First-principles data

In3AlN4 [Pm], +2% uniaxial strain along [100] by r2SCAN meta-GGA → CBM effective mass 0.10 m_0